First-principles data

[PBEsol] GePd7 (Fm-3m), neutral Pd-site vacancy (next to 12 Pd), Pd-rich limit, 32-atom supercell: defect formation energy = 1.46 eV
[r2SCAN+SOC] AlBa3O9Sn2 (P-3m1), neutral Ba-site vacancy (site 1 of 2), 30-atom supercell, elemental reference states (remark: doubtful: it includes the strain energy of another functional's geometry): defect formation energy = 10.33 eV
[HSE06] As2Ga3InN2 (P3m1), neutral In-site vacancy, 32-atom supercell, elemental reference states (remark: doubtful: it includes the strain energy of another functional's geometry): defect formation energy = -0.68 eV
[r2SCAN] CuF6Sr2 (Cmce), neutral F-site vacancy (3-fold site), 36-atom supercell, elemental reference states (remark: doubtful: it includes the strain energy of another functional's geometry): defect formation energy = 4.34 eV